Formula & Symmetry & System & Theory & Remark & Result \\
\hline
Hf2Zr3N4 & P-3m1 & (10-11) surface, 10.9 Å film & r2SCAN+SOC & - & density of electronic states g(E) within roughly 0.2 eV on either side of the Fermi level 0.407 states/eV per atom \\
GdAuSn & P6$_3$mc & (10$\bar{1}$0) facet, 4.0 Å thin film & HISS & - & net magnetization 2.51 Bohr magnetons per atom \\
LaRhSn3 & I4mm & neutral Sn vacancy (9-fold site), 25-atom cell, from the pure elements & PET-OMAD-S (machine-learned potential) & - & energy of formation 1.55 eV \\
CsHgBrI2 & P21/m & (010) surface, 16.8 Å film & LDA & - & ionization potential (IP) 6.20 eV \\
D022 VAl3 & I4/mmm & W substituting for Al (site 2 of 2), 16.7% W & r2SCAN & - & density of electronic states g(E) within roughly 0.4 eV on either side of the Fermi level 0.578 states/eV per atom \\
D019 Ni$_3$Al & - & (10$\bar{1}$0) facet, 8.7 Å thin film & PBEsol & - & specific surface energy 2.23 J/m^2 \\
BaFe$_2$Si$_2$ & I4/mmm & (100) facet, 8.1 Å thin film & LDA & - & net magnetization 0.65 Bohr magnetons per atom \\
Pb$_2$SSe & I4$_1$/amd & - & r2SCAN & - & unit-cell edge length a 6.081 angstrom; unit cell dimension c 12.15 angstrom; crystallographic density D$_x$ 7.768 g/cc; mean nearest-neighbour (NN) spacing 2.984 angstrom; closest atom–atom distance 2.964 angstrom \\
Ba$_2$ThCu$_2$Se$_5$ & C2/m & neutral $\mathrm{Cu_{Se}}$ defect (site 1 of 3), 30-atom simulation cell & r2SCAN+D3(BJ) & doubtful & total magnetization of the cell 0.499 Bohr magnetons; largest local magnetic moment (spin contribution) 0.037 Bohr magnetons \\
Zr$_{10}$FeSb$_5$ & C2 & - & r2SCAN & - & density of electronic states g(E) within roughly 0.4 eV on either side of the Fermi level 0.738 states/eV per atom; near-E$_F$ spin polarization -3.24 %; largest local magnetic moment (spin contribution) 2.814 Bohr magnetons \\
MgLaCu$_2$Al & I$\bar{4}$m2 & (100) facet, 4.1 Å thin film & HSE06 & - & calculated bandgap energy 0.00 eV \\
Bi2In3SbTe9 & Cm & - & r2SCAN+D3(BJ) & - & ΔH$_f$ -0.30 eV atom⁻¹ \\
GaAl$_4$PSb$_4$ & Imm2 & (100) facet, 6.4 Å thin film & HISS & doubtful: it includes the strain energy of another functional's geometry & specific surface energy 0.72 J/m^2 \\
LiCdI$_3$ & C2/m & 2D form, 1 monolayer & LDA & - & ionization potential (IP) 6.53 eV \\
MgZn$_2$S$_2$Se & Imm2 & (100) facet, 11.7 Å thin film & HSE06 & - & specific surface energy 0.44 J/m^2 \\
Ga$_2$BAs$_2$Sb & Imm2 & (100) facet, 5.8 Å thin film & HSE06 & - & E$_{vac}$ − E$_{CBM}$ 4.74 eV \\